First-principles data

[BLYP] Y3Sb2Te (space group P-3m1) (remark: doubtful: it includes the strain energy of another functional's geometry): formation energy per atom = -1.29 eV/atom
[HSE] Sc4IrCo2 (space group R-3m, no. 166) (remark: doubtful: it includes the strain energy of another functional's geometry): formation energy per atom = -0.37 eV/atom
[LDA] InAl4AsSb4 (space group R3m, no. 160) (remark: doubtful: it includes the strain energy of another functional's geometry): formation energy per atom = -0.19 eV/atom
[PET-OMat-S (machine-learned potential)] MnTe4 (space group P4/mcc) (remark: not the ground state): formation energy per atom = -0.01 eV/atom
[SOGGA] IrRhZnGa (space group F-43m, no. 216) (remark: doubtful: it includes the strain energy of another functional's geometry): formation energy per atom = -0.50 eV/atom
[MACE-MPA-0 (machine-learned potential)] ScBi2AlO6 (space group P2_1/c, no. 14): formation energy per atom = -2.35 eV/atom
[SevenNet-0 (machine-learned potential)] Rb2ZrBrCl5 (space group I4mm, no. 107): formation energy per atom = -1.99 eV/atom
[vdW-DF2] Co2Ni3Cu2Al7 (space group Amm2, no. 38) (remark: doubtful: it includes the strain energy of another functional's geometry): formation energy per atom = -0.47 eV/atom